Computed values

ωB97M-V//ωB97X-D3(BJ) run on gas-phase dissociation GaF3(NCMe)⁻ → GaF2(NCMe) + F⁻, NCMe: acetonitrile (remark: not checked against measurements) finished: dissociation energy at 0 K = 3.36 eV
rev-vdW-DF2//r²SCAN+rVV10 run on β-phase ZrF4(-111), reaction Zr* + 4 F* + Si(CH3)3(OCH3)(g) → Zr vacancy + ZrF3(OCH3)(g) + SiF(CH3)3(g) at a top Zr atom (originally bonded to 6 F), cell area 1.80 nm² (remark: r2SCAN+rVV10 missed its lab check on which materials etch) finished: energy change of the overall reaction per etched atom = 1.86 eV
HSE06 (partly with r²SCAN force constants) + T-matrix and Boltzmann transport run on AlSb, oxygen interstitial (O_i), -2 charge state, excluding phonon scattering by free carriers (remark: the same calculation in r2SCAN missed its lab check on dopants that give free carriers; the defect's scattering is probably a little low) finished: lattice heat conductivity for 1 × 10¹⁷ defects per cubic centimetre at room temperature = 68.1 W m-1 K-1, κ_lat(300 K) at a defect concentration of 1×10¹⁸ cm⁻³ = 64.4 W m-1 K-1, lattice thermal conductivity at room temperature for a defect concentration of 1 × 10¹⁹ cm⁻³ = 46.0 W m-1 K-1, lattice heat conductivity for 1 × 10²⁰ defects per cubic centimetre at room temperature = 19.7 W m-1 K-1, phonon heat conductivity for 1 × 10²¹ defects per cubic centimeter at room temperature = 7.12 W m-1 K-1
r²SCAN run on GaLi2Pt (space group F-43m), relaxed using the r2SCAN functional finished: mean Fermi velocity vF = 10.0 ×10⁵ m/s
r²SCAN run on amorphous InGaZnO4 generated with a cooling rate of 270 K/ps, Ga atom (bonded to 4 O at 1.80 to 1.91 Å), pristine structure from quench run 2 (remark: such values missed their lab check; a learned potential made the glass) finished: C_Q(⁷¹Ga) = 19.8 MHz, EFG asymmetry parameter η = 0.18
r²SCAN run on Ge (space group Fd-3m), in compression along [100], other stresses relaxed finished: elastic modulus E in the small-strain limit = 102 GPa
rev-vdW-DF2 run on loss of one O atom from adsorbed CH3C(O)CHC(CH2)O to the Mo(321) surface, leaving CH3C(O)CHCCH2* and O* (remark: not checked against measurements) finished: reaction energy with each species adsorbed separately = -1.24 eV
scalar-relativistic PBE0 run on an isolated pair of neutral Nb and Tc atoms, lowest electronic state found, head-on collision, by centre-of-mass energy (remark: not checked against measurements) finished: classical turning point at 1 eV = 1.583 Å, classical turning point at 3 eV = 1.543 Å, classical turning point at 10 eV = 1.450 Å, classical turning point at 30 eV = 1.308 Å, classical turning point at 100 eV = 1.104 Å, classical turning point at 300 eV = 0.900 Å
rev-vdW-DF2 run on hydroxylated (-111)-oriented monoclinic HfO2 surface with 2.3 × 10¹⁴ terminal and 2.3 × 10¹⁴ bridging OH per cm², band of the skeletal bend at C bonded to C and three F (mixed with the skeletal bend at C bonded to C and two O; the highest in wavenumber of 4 such; one mode per cell) at the reacting site after the step OH* + CF3COOH → O2CCF3* + H2O, simulation cell of 1.3 nm² (remark: such values missed their lab check in r2SCAN+rVV10; the product may have lower forms) finished: harmonic vibrational frequency = 695 cm-1
harmonic transition-state theory on rev-vdW-DF2 run on the reaction Mo(NH3)Cl5* → Mo(HCl)(NH2)Cl4* on Mo/N-terminated β-Mo2N(001) (remark: this method missed its lab check on barriers; only an estimate, as no saddle converged) finished: lg(k_fwd/s⁻¹) at 200 °C = -6.5, lg(k_fwd/s⁻¹) at 300 °C = -3.0, lg(k_fwd/s⁻¹) at 400 °C = -0.5
r²SCAN+rVV10//rev-vdW-DF2 run on surface-bound AlHF2 on aluminum-terminated RuAl(100) (remark: the same calculation in rev-vdW-DF2 missed its lab check) finished: surface binding energy of the adsorbate, Eb (negative if bound) = -2.74 eV, reaction energy of formation from solid aluminum, gaseous HF and gaseous H2 = -4.91 eV
PBEsol on HSE06 geometries run on model structure 3 for the SiO2-on-Si(001) system, regular Si-Si bond with added H (charge -1; 0.5 Å into the Si from the interface; nearest its centre are Si at 0.7 Å, O at 1.2 Å and O at 1.9 Å) in a stack (remark: atoms' shifts narrowly missed their lab check; one small model of the interface; the passivant doesn't stay bonded at the defect; the named bond stays whole, and another breaks) finished: initial-state Si 2p BE with the defect minus that without it, for one atom 6.4 Å from the defect center = -0.53 eV
CCSD(T)//ωB97X-D3(BJ) run on gaseous WF5, name: tungsten pentafluoride (remark: not checked against measurements) finished: vertical ionization potential = 9.54 eV, AIE = 9.11 eV, electron affinity at the fixed neutral geometry = 1.67 eV, adiabatic electron affinity (AEA) = 2.39 eV, vertical detachment energy of the anion = 3.21 eV
HSE run on Ti-doped m-Hf0.5Zr0.5O2 (P21/c), 6.25 cat% Ti, stress-free, Hf15Zr15Ti2O64 SQS supercell, one configuration finished: average low-frequency dielectric constant at constant strain = 19.6, minimum principal value of the static relative permittivity tensor at fixed strain = 16.0, intermediate principal low-frequency dielectric constant at constant strain, ionic plus electronic = 20.1, largest principal static dielectric constant at fixed strain = 22.6
RPBE//rev-vdW-DF2 run on the reaction Ru(cymene)(chd)* → Ru(chd)* + cymene* on Ru(10-15), chd: 1,3-cyclohexadiene, cymene: p-cymene (remark: this method puts whole depositions too far uphill) finished: reaction energy with each species adsorbed separately = -0.88 eV
r²SCAN molecular dynamics run on rearranged form of amorphous Si3N4 with NH2 and NH, recoil ejection of Si(NH2) from the surface, kick along the outward normal to the group Si(NH2) as a whole, which has 3 Si-N bonds to the surface and whose Si lies 2.25 Å below the highest atom, 1.16 nm² cell at 0 K, one trajectory after a recoil of 15.18 eV (remark: a learned potential made the glass) finished: local moment μ(Si(NH2)) (within atomic spheres, t = 6.63 fs) = 0.00 μ_B, local moment μ(Si(NH2)) (within atomic spheres, t = 14.79 fs) = 0.00 μ_B, local moment μ(Si(NH2)) (within atomic spheres, t = 24.56 fs) = 0.23 μ_B, local moment μ(Si(NH2)) (within atomic spheres, t = 43.01 fs) = 0.45 μ_B, local moment μ(Si(NH2)) (within atomic spheres, t = 70.24 fs) = 0.38 μ_B, local moment μ(Si(NH2)) (within atomic spheres, t = 97.23 fs) = 0.36 μ_B
r²SCAN run on Rh_i in amorphous Ni60Nb40, relaxed from the largest voids, site-averaged (remark: not checked against measurements; a learned potential made the glass; other atoms move most in some hops) finished: saddle-point energy of the lowest-barrier hop relative to bulk Rh = 1.00 eV
LAK on r²SCAN geometries run on amorphous In-Ga-Zn oxide (In:Ga:Zn = 4:2:3), O atom (bonded to 2 In and 2 Ga; to 2 In and 1 Ga without the defect; 3.41 Å from the defect) at an O vacancy (charge 0; the missing O was bonded to 1 In, 1 Ga and 1 Zn; nearest metals Ga at 1.5 Å, In at 1.7 Å, Zn at 2.3 Å, In at 3.2 Å and Zn at 3.4 Å) (remark: such values missed their lab check; a learned potential made the glass) finished: ¹⁷O quadrupole coupling constant (C_Q) = 2.29 MHz
r²SCAN+rVV10 run on amorphous Al2O3 with 7.2 OH per nm², SiHCl3 adsorbed, 1.11 nm² cell (remark: includes a surface proton's move; one patch of a glass that a learned potential made; the slab has a lower form) finished: shortest distance from the molecule's Si to the surface's O = 1.85 Å, shortest distance from the molecule's Cl to the surface's H = 2.17 Å, maximum relative elongation of the molecule's Si–Cl bonds on adsorption = 12 %, Q_Bader(adsorbate) = 0.01 e
HSE run on oxygen vacancy in TiN(001)/amorphous ZrO2/TiN(001) capacitor stack with 5.2 nm⁻² of additional oxygen, in a-ZrO2, 3.9 Å from the outermost atomic plane of the electrode at interface 2, coordinated by 3 Zr, 8.6×10¹³ cm⁻² (remark: one site in one model; the defect moves or rebonds away from this site; includes another atom's leaving its site) finished: number of electrons donated to the metal gate by the defect, Bader partitioning = 0.71, nearest Zr-Zr distance spanning the vacancy = 3.46 Å
GGA-PBEsol run on hydroxylated (010) β-Ga2O3 (OH coverage: 5.8 nm⁻² terminal, 5.8 nm⁻² bridging), band of the Ga-O stretch of OH bonded to Ga (the 3rd highest in wavenumber of 3 such; 2 modes per cell), simulation cell of 1.4 nm² (remark: not checked against measurements) finished: IIR per cell (E ⊥ surface) = 6.2 km/mol
LAK run on In2IrLi (space group Fm-3m), relaxed using the r2SCAN functional finished: ballistic conductance per unit area across the (001) plane = 0.774 ×10¹⁵ S/m², ballistic conductance per unit area across the (110) plane = 0.759 ×10¹⁵ S/m², ballistic conductance per unit area across the (111) plane = 0.768 ×10¹⁵ S/m²
ωB97M-V/SMD//B3LYP-D4 run on the second intermediate in the aqueous cleavage of the Si-O bond of Si(NHSiH3)(OSiH3)(OH)-OSiH3 (a cluster model of silicon oxynitride) by acid hydrolysis with H3O⁺, 3 further explicit waters, etchant at 1 mol/L, associative path; at this point: adduct finished: Wiberg bond order between the central Si and the leaving O = 0.61, intrinsic atomic orbital (IAO) charge on the Si center = 1.86 e, charge of the departing O atom in the intrinsic atomic orbital basis = -1.02 e
HSE06 on r²SCAN geometries run on amorphous In-Ga oxide (In:Ga = 3:1), In atom (neighbours O at 2.10, 2.15, 2.16, 2.19, 2.36 and 2.36 Å; nearest metal In at 3.12 Å; 4.72 Å from the defect) at an O vacancy holding one H (charge 0; as H on metal; the missing O was bonded to 4 In; nearest metals In at 1.9 Å, In at 2.0 Å, In at 2.4 Å, In at 3.8 Å and In at 3.8 Å) (remark: not checked against measurements; a learned potential made the glass; it may ionize in a larger cell; this method's Ga and In couplings were 30 to 70% too small in two measured radicals; the isotropic part lacks core polarization; this form is never the stable one in HSE06) finished: a_iso(¹¹⁵In) = 144 MHz, principal ¹¹⁵In hyperfine coupling constant of least magnitude = 141 MHz, ¹¹⁵In hyperfine interaction along the principal axis of second-strongest coupling = 141 MHz, ¹¹⁵In hyperfine interaction along the principal axis of strongest coupling = 148 MHz